DFT results

DFT-r2SCAN gives a Li atom occupying a Zr lattice site in zirconia (P4₂/nmc) (remark: the spin is unsure) a unpaired electrons (charge +2) of 1, a unpaired electrons (charge -1) of 0.0, a unpaired electrons (charge -3) of 0.0 and a local moment on the Li atom (charge +2, in its PAW sphere) of 0.00 μB.
DFT-r2SCAN predicts that a Fe atom occupying a Si lattice site in beta-silicon carbide has a unpaired electrons (charge +2) of 2, a unpaired electrons (charge -1) of 5, a local moment on the Fe atom (charge +2, in its PAW sphere) of 2.03 μB and a local moment on the Fe atom (charge -1, in its PAW sphere) of 3.63 μB.